transition-state theory on HSE06-D3(BJ)//r2SCAN+rVV10 with a ωB97M-V cluster correction predicts that the etch step (*Ge)2(*GeH)Si(OH) + H2O(g) → (*Ge)2Si(OH)2 + *GeH2 (H2O breaking the Si-Ge dimer bond) on Si0.5Ge0.5(100), with OH on each dimer's Si and H on its Ge, on alternate sides of the row (at the Si that starts bonded to O at 1.66, Ge at 2.39, Ge at 2.39 and Ge at 2.46 Å, whose 2.46 Å bond breaks, 1.22 nm² cell) (remark: r2SCAN+rVV10 missed its lab check on barriers; one random arrangement of the alloy) has a decadic logarithm of the barrier-crossing frequency per vacant site in s⁻¹ from the gas at 1 Torr and 25 °C of -11.8, a decadic logarithm of the barrier-crossing frequency per vacant site in s⁻¹ from the gas at 1 Torr and 250 °C of -5.8, a decadic logarithm of the barrier-crossing frequency per vacant site in s⁻¹ from the gas at 1 Torr and 600 °C of -2.5, a log10 k (k in s⁻¹, reaction from the adsorbed state, 25 °C) of -9.2, a log10 k (k in s⁻¹, reaction from the adsorbed state, 250 °C) of 0.1 and a log10 k (k in s⁻¹, reaction from the adsorbed state, 600 °C) of 5.1. transition-state theory on r2SCAN+rVV10 predicts that the reaction Si-H* + Ge2H6 → Si-GeH3* + GeH4 (ligand exchange on a hydrogen-ended surface; GeH3 = germyl) on Si(100)-(2×1), with one H on each dimer atom (1.18 nm² cell) (remark: not checked against measurements) has a log10 of the number of barrier crossings per second per free site from the gas at 1 Torr and 100 °C of -25.4, a log10 of the number of barrier crossings per second per free site from the gas at 1 Torr and 200 °C of -19.6, a log10 of the number of barrier crossings per second per free site from the gas at 1 Torr and 300 °C of -15.8, a log10 of the number of barrier crossings per second per free site from the gas at 1 Torr and 400 °C of -13.1, a base-10 logarithm of the forward reaction rate constant (s⁻¹) from the adsorbed complex at 100 °C of -18.3 and a base-10 logarithm of the forward reaction rate constant (s⁻¹) from the adsorbed complex at 200 °C of -11.7. transition-state theory on HSE06-D3(BJ)//r2SCAN+rVV10 gives the etch step (*O)2SiF2 + H2O(g) → (*O)SiF2(OH) + *OH (H2O breaking the Si-O back bond; once the site has reacted with 1 HF) on (101̄0) face of α-quartz SiO₂ carrying 7.6 vicinal silanol groups per nm² (in-plane cell area of 1.31 nm²) (remark: r2SCAN+rVV10 missed its lab check on barriers; a higher saddle may lie on the way) a decadic logarithm of the barrier-crossing frequency per vacant site in s⁻¹ from the gas at 1 Torr and 25 °C of -9.3, a decadic logarithm of the barrier-crossing frequency per vacant site in s⁻¹ from the gas at 1 Torr and 250 °C of -4.7, a decadic logarithm of the barrier-crossing frequency per vacant site in s⁻¹ from the gas at 1 Torr and 600 °C of -2.2, a log10 k (k in s⁻¹, reaction from the adsorbed state, 25 °C) of -8.9, a log10 k (k in s⁻¹, reaction from the adsorbed state, 250 °C) of 0.0 and a log10 k (k in s⁻¹, reaction from the adsorbed state, 600 °C) of 4.6. transition-state theory on RPBE//r2SCAN+rVV10 gives the reaction H2O(g) → OH* + H* (dissociative adsorption) at two atoms of one trimer (bare As and bare As) on InAs(111)B-2×2 free of foreign adsorbates (surface supercell of 1.92 nm²) (remark: r2SCAN+rVV10 missed its lab check on barriers) a log10 of the number of barrier crossings per second per free site from the gas at 1 Torr, 400 °C of -8.5, a log10 of the number of barrier crossings per second per free site from the gas at 1 Torr, 550 °C of -6.5 and a log10 of the number of barrier crossings per second per free site from the gas at 1 Torr, 700 °C of -5.0. transition-state theory on rev-vdW-DF2//r2SCAN+rVV10 gives the etch step (*N)2SiCl2 + HF(g) → (*N)SiCl2F + *NH (HF breaking the Si-N back bond; once the site has reacted with 1 HCl; the site also has a dative bond to *NH2) on β-Si₃N₄(0001) with a mixed termination of 6.0 NH and 6.0 Cl per nm² (in-plane cell area of 1.50 nm²) (remark: r2SCAN+rVV10 missed its lab check on barriers; a barrierless path may exist; includes the relief of any strain from the step before) a decadic logarithm of the barrier-crossing frequency per vacant site in s⁻¹ from the gas at 1 Torr and 25 °C of -5.5, a decadic logarithm of the barrier-crossing frequency per vacant site in s⁻¹ from the gas at 1 Torr and 250 °C of -2.2 and a decadic logarithm of the barrier-crossing frequency per vacant site in s⁻¹ from the gas at 1 Torr and 600 °C of -0.4. transition-state theory on ωB97M-V//r2SCAN+rVV10 predicts that the reaction S-H* + Si2Cl6 → S-Si(SiCl3)Cl2* + HCl (first ligand exchange; SiCl3 = trichlorosilyl) on Ge(100) (2×1) dimer surface, one SH and one H per dimer, SH on the same-side atom of successive dimers (surface supercell of 1.28 nm²) (remark: r2SCAN+rVV10 missed its lab check on barriers) has a log10 of the number of barrier crossings per second per free site from the gas at 1 Torr, 100 °C of -6.4, a log10 of the number of barrier crossings per second per free site from the gas at 1 Torr, 200 °C of -5.2, a log10 of the number of barrier crossings per second per free site from the gas at 1 Torr, 300 °C of -4.3, a log10 of the number of barrier crossings per second per free site from the gas at 1 Torr, 400 °C of -3.7, a log10 of the surface reaction rate constant in s⁻¹, starting from the adsorbed state, at 100 °C of 0.2 and a log10 of the surface reaction rate constant in s⁻¹, starting from the adsorbed state, at 200 °C of 2.6. transition-state theory on rev-vdW-DF2//r2SCAN+rVV10 gives the etch step CH3F(g) → CH3 (on 1 O) + F (on 1 Al) (CH3F breaking its C-F bond) on bare α-Al2O3(1-102) (1.22 nm² cell) (remark: not checked against measurements) a decadic logarithm of the barrier-crossing frequency per vacant site in s⁻¹ from the gas at 1 Torr and 250 °C of -6.1, a decadic logarithm of the barrier-crossing frequency per vacant site in s⁻¹ from the gas at 1 Torr and 600 °C of -2.8, a log10 k (k in s⁻¹, reaction from the adsorbed state, 25 °C) of -13.0, a log10 k (k in s⁻¹, reaction from the adsorbed state, 250 °C) of -2.1 and a log10 k (k in s⁻¹, reaction from the adsorbed state, 600 °C) of 3.7. transition-state theory on RPBE//r2SCAN+rVV10 predicts that the reaction H(g) + CH3* → CH4(g) (abstraction by a radical) at a surface C atom on diamond(001)-2×1 with H on all other surface sites (with an H-terminated C neighbour, 1.01 nm² supercell) (remark: r2SCAN+rVV10 missed its lab check on barriers) has a log10 of the number of barrier crossings per second per free site from the gas at 1 Torr, 700 °C of -0.6, a log10 of the number of barrier crossings per second per free site from the gas at 1 Torr, 900 °C of 0.5 and a log10 of the number of barrier crossings per second per free site from the gas at 1 Torr, 1100 °C of 1.2.